DFT results

Within MACE-MPA-0 (machine-learned potential), Al5NAs2Sb2 [R3m] is found to have a lowest optical phonon at the zone centre (negative if imaginary) of 30.97 cm⁻¹. montroydite (HgO) [Pnma] (-0.75% uniaxial strain along [100]) was studied in rev-vdW-DF2, where its lowest optical phonon at the zone centre (negative if imaginary) equals 35.31 cm⁻¹. Within PET-OMat-S (machine-learned potential), Ta3TiMn8W4 [Pm-3m] is found to have a lowest optical phonon at the zone centre (negative if imaginary) of 101.2 cm⁻¹. Within SevenNet-l3i5 (machine-learned potential), ordered In0.5Al0.5S [C2/c] (remark: doubtful: it relaxed to a cell whose proportions differ from the given one's by over 8%) is found to have a lowest optical phonon at the zone centre (negative if imaginary) of 48.38 cm⁻¹. Ni3CoPt4 [C2/m] was studied in PET-OMat-S (machine-learned potential), where its lowest optical phonon at the zone centre (negative if imaginary) equals 83.45 cm⁻¹. Within MACE-MPA-0 (machine-learned potential), Ru2PtAl3 [Cmmm] is found to have a lowest optical phonon at the zone centre (negative if imaginary) of 113.5 cm⁻¹. Within GGA-PBEsol, CaPb2S3 [P-3m1] is found to have a lowest optical phonon at the zone centre (negative if imaginary) of 47.18 cm⁻¹. GeH3Cl [Cmc21] was studied in r2SCAN+D3(BJ), where its lowest optical phonon at the zone centre (negative if imaginary) equals 49.70 cm⁻¹. ordered Cd0.5Zn0.5Te [R3m] (-3% biaxial strain in the (0001) plane, other dimensions held) was studied in GGA-PBEsol, where its lowest optical phonon at the zone centre (negative if imaginary) equals 28.34 cm⁻¹. Within SevenNet-l3i5 (machine-learned potential), NbAlW2Ru4Co8 [I4mm] is found to have a lowest optical phonon at the zone centre (negative if imaginary) of -74.19 cm⁻¹. Within rVV10, ordered Hf0.8Zr0.2S1.6Te0.4 [P3m1] is found to have a lowest optical phonon at the zone centre (negative if imaginary) of 12.60 cm⁻¹. Within PET-OMAD-S+D3(BJ) (machine-learned potential), ZnGaAlSe2TeS [P1] is found to have a lowest optical phonon at the zone centre (negative if imaginary) of -50.75 cm⁻¹. Within GGA-PBEsol, Hf2Mn2N [Cmmm] is found to have a lowest optical phonon at the zone centre (negative if imaginary) of 95.00 cm⁻¹. Within MACE-MPA-0+D3(BJ) (machine-learned potential), C3H5AuClN [P21/m] (remark: doubtful: it relaxed to a cell whose proportions differ from the given one's by over 8%) is found to have a lowest optical phonon at the zone centre (negative if imaginary) of 29.24 cm⁻¹. Within PET-OMat-S (machine-learned potential), Y2Fe2O5 [P4_2/m] is found to have a lowest optical phonon at the zone centre (negative if imaginary) of 82.58 cm⁻¹. Within GGA-PBEsol, ordered ZnGa1.5Al0.5O4 [R-3m] is found to have a lowest optical phonon at the zone centre (negative if imaginary) of 126.5 cm⁻¹.